Simulation summary

* cluster of 4 Ir atoms on a WSe₂ monolayer, unreacted adsorbed state: rev-vdW-DF2 (remark: the same calculation in r2SCAN+rVV10 missed its lab check) energy of the heaped or upright form less the flat-lying form -0.87 eV
* a-HfO₂ between two W(110) contacts (6.2 extra O/nm²), O atom (bonded to 4 Hf at 2.09 to 2.26 Å; 3.6 Å into the amorphous HfO2 from the electrode's outer plane) in a stack: PBEsol ΔSCF on r2SCAN geometries (remark: atoms' shifts narrowly missed their lab check; one small model of the interface; the stack has a lower, rebuilt form; the oxide's binding energies are probably too high) O 1s BE (vs. EF, calibrated to one measured line) 531.29 eV
* wurtzite AlN with Mg on 16.7% of the cation sites and Ta on 8.33% of the cation sites, (0001) film at -2% biaxial strain, one quasi-random Al36Mg8Ta4N48 cell: r2SCAN (remark: the same calculation in r2SCAN+rVV10 missed its lab check) high-frequency dielectric constant perpendicular to the c axis 4.53, optical dielectric constant along the c-axis 4.78
* neutral Nb atom interacting with a neutral Tl atom in vacuum, lowest electronic state identified: scalar-relativistic r2SCAN energy of the next electron configuration found above the lowest at 0.8 Å separation 0.25 eV, energy of the next electron configuration found above the lowest at 0.9 Å separation 0.04 eV, energy of the next electron configuration found above the lowest at 1 Å separation 0.02 eV, energy of the next electron configuration found above the lowest at 1.1 Å separation 0.02 eV, energy of the next electron configuration found above the lowest at 1.2 Å separation 0.04 eV, energy of the next electron configuration found above the lowest at 1.3 Å separation 0.04 eV
* Ag in place of one W atom 4.6 Å below the W(100) surface: RPBE on rescaled rev-vdW-DF2 geometries (remark: the same calculation in rev-vdW-DF2 missed its lab check on pure metals) substitution energy of Ag for W relative to bulk Ag and bulk W 2.66 eV
* gas-phase dissociative ionization e⁻ + GeMe2Cl → GeMeCl⁺ + CH3 + 2 e⁻: PBE0-D3(BJ)//ωB97X-D3(BJ) (remark: not checked against measurements) 0 K thermochemical threshold energy 10.44 eV
* sandwich of non-crystalline Al₂O₃ between TiN(001) slabs (oxygen content raised by 5.2 atoms per nm²), model's only O atom bonded to two Al in the amorphous Al2O3 in a stack: PBEsol on r2SCAN geometries (remark: atoms' shifts narrowly missed their lab check; one small model of the interface; the stack has a lower, rebuilt form; the shift's zero is unsure by a few tenths of an eV) initial-state O 1s binding-energy shift (relative to the mean line 3 to 5.5 Å from the metal in the amorphous Al2O3) -0.86 eV
* SiO₂(0001) (α-quartz, 9.7 geminal SiOH/nm²), etch step (*O)2Si(OH)2 + H3PO4(g) → (*O)Si(OH)2(OPO(OH)2) + *OH (H3PO4 breaking the Si-O back bond), supercell cross-section 1.44 nm²: RPBE//r2SCAN+rVV10 (remark: r2SCAN+rVV10 missed its lab check on barriers) activation energy from the adsorbed state 2.36 eV, transition-state energy relative to the separated reactants 2.00 eV, ΔE‡_rev 0.91 eV
* low-density amorphous InGaZnO₄ (5.53 g/cm³), O atom (bonded to 1 In and 2 Ga; 2.64 Å from the defect) at an O vacancy (charge 0; the missing O was bonded to 2 In and 1 Ga; nearest metals Ga at 1.8 Å, In at 1.8 Å, In at 2.7 Å, Ga at 2.9 Å and Zn at 3.3 Å): r2SCAN (remark: not checked against measurements; a learned potential made the glass; with the core hole its sign may differ) initial-state contribution to the O 1s binding energy shift from the average over O atoms in the defect-free film 0.40 eV, O 1s binding energy shift in the initial-state approximation, relative to the same atom without the defect 0.06 eV
* a free-standing (100) film of 3 cation layers cut from polar orthorhombic (Pca21) HfO2, polar axis c, bare: PBEsol on r2SCAN+rVV10 geometries (remark: not checked against measurements; it may have no barrier to the lower form; only metastable) surface energy σ (mean of both faces) 2.33 J m⁻², total energy relative to the bulk m-phase (P21/c) 1284.4 meV per cation, absolute vacuum-level difference between the two surfaces 0.00 eV
* reactant complex (RC) for the ligand-exchange reaction Al(CH₃)₃ + AlI₃ → Al(CH₃)₂I + Al(CH₃)I₂ in the gas phase, in the singlet electronic state: ωB97M-V//ωB97X-D3(BJ) (remark: not checked against measurements) ΔH(298 K) relative to separated reactants -43.7 kJ/mol
* antipolar Pbca-HfO₂ with 12.5% of the host cations replaced by gallium and 12.5% by niobium, fully relaxed, single Hf₂₄Ga₄Nb₄O₆₄ SQS: LDA (remark: not checked against measurements) ΔE vs. Pca2_1 4.3 meV per formula unit